crystal & case & method & remark & absolute IR intensity A per cell (E-field perpendicular to the surface) [km/mol] \\
\hline
OH-terminated α-cristobalite SiO$_2$(101) with 4.9 single Si-OH groups per nm² & band of the symmetric N-C stretch of CH3 bonded to N (3 modes per cell) at the reacting site after the step Mg-O-H* + Hf(NMe2)4 → Mg-O-Hf(NMe2)3* + HNMe2 (earlier: MgCp2 binds at O-H and loses Cp as CpH, then H2O replaces the grafted group's Cp with OH, releasing CpH), 1.6 nm² cell & r2SCAN+rVV10 & not checked against measurements; the product may have lower forms & 42 \\